{"formula": "reaction 1/3 Al(C2H5)3(g) + IrCl(CO)3(g) → Ir(s) + 1/3 AlCl3(g) + 1/2 C2H4(g) + 1/2 C2H6(g) + 3 CO(g)", "xc": "ωB97M(2) with measured sublimation enthalpies", "remark": "the same calculation in ωB97M-V missed its lab check", "reaction enthalpy at 298 K [eV]": 0.85}
{"formula": "overall reaction Ru(PF3)5(g) + 5 (CH3)2NNH2(g) → Ru(s) + 10 HCN(g) + 5 PH3(g) + 15 HF(g)", "xc": "CCSD(T) with measured sublimation enthalpies", "reaction enthalpy at 298 K [eV]": 18.45}
{"formula": "MoCl5(g) + 5/2 HCHO(g) → Mo(s) + 5/2 CO(g) + 5 HCl(g)", "xc": "ωB97M-V with measured sublimation enthalpies", "remark": "this method missed its lab check", "reaction enthalpy at 298 K [eV]": -1.06}
{"formula": "reaction 2 Al(C2H5)3(g) + 1/2 [Cu(Me-amd)]2(g) → CuAl2(s) + CH3CHNCH3(g) + 6 C2H4(g) + HCN(g) + 7/2 H2(g)", "case": "Me-amd: N,N'-dimethylacetamidinate", "xc": "ωB97M-V with measured sublimation enthalpies and rev-vdW-DF2's formation energy of the solid", "remark": "this method missed its lab check", "reaction enthalpy at 298 K [eV]": 5.67}
{"formula": "reaction RhF6(g) + 3 chd(g) → Rh(s) + 3 C6H6(g) + 6 HF(g)", "case": "chd: 1,3-cyclohexadiene", "xc": "ωB97M-V with measured sublimation enthalpies", "remark": "this method missed its lab check", "reaction enthalpy at 298 K [eV]": -11.25}
{"formula": "the reaction RuH2(PF3)4(g) + SiH3N(CH3)2(g) → RuSi(s) + 4 PF3(g) + CH3NCH2(g) + 3 H2(g)", "xc": "ωB97M-V with measured sublimation enthalpies and rev-vdW-DF2's formation energy of the solid", "remark": "this method missed its lab check", "reaction enthalpy at 298 K [eV]": 1.98}
{"formula": "reaction Ir(C2H4)2Cp(g) + AlI3(g) + 1/2 H2(g) → IrAl(s) + CpH(g) + 2 C2H4(g) + 3/2 I2(g)", "xc": "ωB97M-V with measured sublimation enthalpies and rev-vdW-DF2's formation energy of the solid", "remark": "this method missed its lab check", "reaction enthalpy at 298 K [eV]": 1.30}
{"formula": "reaction Ti(CH3)2Cp2(g) + 4 SiH3Cl(g) → TiSi2(s) + 2 SiCl2(g) + 6 C2H4(g) + 2 H2(g)", "xc": "ωB97M(2) with measured sublimation enthalpies and rev-vdW-DF2's formation energy of the solid", "remark": "the same calculation in ωB97M-V missed its lab check", "reaction enthalpy at 298 K [eV]": 3.59}